Computed values

| Formula | Case | Functional | Remark | Lowest-formation-energy charge state at the VBM of orthorhombic Hf0.5Zr0.5O2 [e] | Stable charge q for EF at the CBM of orthorhombic Hf0.5Zr0.5O2 [e] |
|---|---|---|---|---|---|
| an O vacancy with added 2 H near the interface of orthorhombic Hf0.5Zr0.5O2(100) on amorphous SiO2 | 0.3 Å into the orthorhombic Hf0.5Zr0.5O2 from interface 1 | hybrid DFT (HSE06) | one site in one model; shallow levels aren't counted; the passivant doesn't stay bonded at the defect | 4 | -2 |